{"formula": "Au2InO4", "sg": "I4_1/a", "case": "in the Cu2InO4 lattice", "xc": "r²SCAN", "average nearest-neighbor distance ⟨dNN⟩ [Å]": 2.026, "average nearest-neighbor distance at the 4-coordinate Au site [Å]": 2.007}
{"formula": "YTaSb", "sg": "P4/nmm", "case": "in the YHfSb lattice", "xc": "r²SCAN", "average nearest-neighbor distance ⟨dNN⟩ [Å]": 3.015, "average nearest-neighbor distance at the 8-coordinate Ta site [Å]": 2.990}
{"formula": "Zr3V3SiAs2", "sg": "P-62m", "case": "in the Zr3Ti3SiAs2 lattice", "xc": "r²SCAN", "average nearest-neighbor distance ⟨dNN⟩ [Å]": 2.664, "average nearest-neighbor distance at the 12-coordinate V site [Å]": 2.909}
{"formula": "Ga2AlAsBi2", "sg": "P3m1", "case": "in the Ga2AlAsSb2 lattice", "xc": "r²SCAN", "average nearest-neighbor distance ⟨dNN⟩ [Å]": 2.549, "average nearest-neighbor distance at the 4-coordinate Bi site [Å]": 2.647}
{"formula": "In2SnS", "sg": "I-42d", "case": "biaxially strained by +1.5% in the (001) plane, cell otherwise fixed", "xc": "r²SCAN", "average nearest-neighbor distance ⟨dNN⟩ [Å]": 2.722, "distance from sulfur to the closest atom in its first coordination shell [Å]": 2.694, "longest S–neighbour distance in the first coordination sphere [Å]": 2.694}
{"formula": "Cu3Ni3Sn2", "sg": "Fmmm", "case": "biaxially strained by +3% in the (100) plane, cell otherwise fixed", "xc": "r²SCAN", "average nearest-neighbor distance ⟨dNN⟩ [Å]": 2.657, "distance from copper to the closest atom in its first coordination shell [Å]": 2.657, "longest Cu–neighbour distance in the first coordination sphere [Å]": 2.768}
{"formula": "AcCuTeO6", "sg": "P312", "case": "under +3.6% shear between [11-20] and [0001]", "xc": "HSE", "average nearest-neighbor distance ⟨dNN⟩ [Å]": 1.985, "distance from oxygen to the closest atom in its first coordination shell [Å]": 1.915, "longest O–neighbour distance in the first coordination sphere [Å]": 1.989}
{"formula": "Au2HPS4", "sg": "P1", "case": "in the Ag2HPS4 lattice", "xc": "GGA-PBEsol", "average nearest-neighbor distance ⟨dNN⟩ [Å]": 1.956, "average nearest-neighbor distance at the 4-coordinate Au site [Å]": 2.641}
{"formula": "HfIn3N4", "sg": "Pm-3m", "case": "biaxially strained by +1.6% in the (110) plane, cell otherwise fixed", "xc": "r²SCAN", "average nearest-neighbor distance ⟨dNN⟩ [Å]": 2.356, "distance from indium to the closest atom in its first coordination shell [Å]": 2.356, "longest In–neighbour distance in the first coordination sphere [Å]": 2.374}
{"formula": "Ga4PAsSb2", "sg": "Pmm2", "case": "uniaxial [010] strain of +1.5%, laterally clamped", "xc": "HSE", "average nearest-neighbor distance ⟨dNN⟩ [Å]": 2.498, "distance from arsenic to the closest atom in its first coordination shell [Å]": 2.499, "longest As–neighbour distance in the first coordination sphere [Å]": 2.540}
{"formula": "NbRhIr2", "sg": "P4/mmm", "case": "in the NbRhCo2 lattice", "xc": "r²SCAN", "average nearest-neighbor distance ⟨dNN⟩ [Å]": 2.611, "average nearest-neighbor distance at the 12-coordinate Ir site [Å]": 2.617}
{"formula": "PbCdS2", "sg": "P3m1", "case": "in the PbCdSe2 lattice", "xc": "r2SCAN+rVV10", "average nearest-neighbor distance ⟨dNN⟩ [Å]": 2.669, "average distance from the S site to the atoms in its nearest-neighbour shell [Å]": 2.791}
{"formula": "TiTaN2", "sg": "Pmmn", "case": "on the lattice of TiMoN2", "xc": "r²SCAN", "average nearest-neighbor distance ⟨dNN⟩ [Å]": 2.132, "average nearest-neighbor distance at the 6-coordinate Ta site [Å]": 2.146}
{"formula": "Li2PdAl", "sg": "F-43m", "case": "on the lattice of Li2AgAl", "xc": "r²SCAN", "average nearest-neighbor distance ⟨dNN⟩ [Å]": 2.716, "average nearest-neighbor distance at the 8-coordinate Pd site [Å]": 2.716}
{"formula": "Ge2Si3C3", "sg": "P3m1", "case": "under +3% shear between [11-20] and [1-100]", "xc": "r²SCAN", "average nearest-neighbor distance ⟨dNN⟩ [Å]": 1.981, "distance from silicon to the closest atom in its first coordination shell [Å]": 1.892, "longest Si–neighbour distance in the first coordination sphere [Å]": 2.333}
{"formula": "Li2SrS2", "sg": "P-3m1", "case": "on the lattice of Li2SrSe2", "xc": "r²SCAN", "average nearest-neighbor distance ⟨dNN⟩ [Å]": 2.681, "average nearest-neighbor distance at the 4-coordinate S site [Å]": 2.631}
{"formula": "TaS2", "sg": "R-3m", "case": "under +4.5% shear between [11-20] and [1-100]", "xc": "r2SCAN+D3(BJ)", "average nearest-neighbor distance ⟨dNN⟩ [Å]": 2.454, "distance from tantalum to the closest atom in its first coordination shell [Å]": 2.454, "longest Ta–neighbour distance in the first coordination sphere [Å]": 2.474}
{"formula": "LaAgCuAl3", "sg": "P-6m2", "case": "in the LaAgCuZn3 lattice", "xc": "r²SCAN", "average nearest-neighbor distance ⟨dNN⟩ [Å]": 2.723, "average nearest-neighbor distance at the 8-coordinate Al site [Å]": 2.676}
{"formula": "YGa2AlN4", "sg": "Pmm2", "case": "in the ScGa2AlN4 lattice", "xc": "r²SCAN", "average nearest-neighbor distance ⟨dNN⟩ [Å]": 1.922, "average nearest-neighbor distance at the 4-coordinate Y site [Å]": 2.177}
{"formula": "CdSnAsSb", "sg": "R3m", "case": "in the ZnSnAsSb lattice", "xc": "r²SCAN", "average nearest-neighbor distance ⟨dNN⟩ [Å]": 2.585, "average nearest-neighbor distance at the 4-coordinate Cd site [Å]": 2.600}
{"formula": "LiAgB2Se4", "sg": "I-4", "case": "on the lattice of LiAgB2S4", "xc": "HSE", "average nearest-neighbor distance ⟨dNN⟩ [Å]": 2.095, "average nearest-neighbor distance at the 2-coordinate Se site [Å]": 1.990}
{"formula": "ordered AlP0.5As0.5", "sg": "Pmc2_1", "case": "uniaxial [100] strain of +1.5%, laterally clamped", "xc": "r²SCAN", "average nearest-neighbor distance ⟨dNN⟩ [Å]": 2.403, "distance from phosphorus to the closest atom in its first coordination shell [Å]": 2.378, "longest P–neighbour distance in the first coordination sphere [Å]": 2.399}
{"formula": "BaSrCdP2", "sg": "Cmc2_1", "case": "in the BaSrZnP2 lattice", "xc": "HSE", "average nearest-neighbor distance ⟨dNN⟩ [Å]": 2.789, "average nearest-neighbor distance at the 4-coordinate Cd site [Å]": 2.664}
{"formula": "zinc-blende HgTe", "case": "uniaxial [110] strain of -1.5%, laterally clamped", "xc": "r²SCAN", "average nearest-neighbor distance ⟨dNN⟩ [Å]": 2.834, "distance from tellurium to the closest atom in its first coordination shell [Å]": 2.834, "longest Te–neighbour distance in the first coordination sphere [Å]": 2.836}